DFT results

crystal & symmetry & system & functional & result \\
\hline
4H-Ag & P63/mmc & -2% uniaxial strain along [0001] & AM05 & electronic DOS in a window of about ±0.2 eV centered on the Fermi energy 0.279 states/eV per atom; average Fermi velocity 13.46 10⁵ m/s \\
Sn$_{3}$Cu$_{2}$AgS$_{8}$ & R$\bar{3}$m & - & r2SCAN+SOC & cell volume per atom 21.5 Å³ per atom \\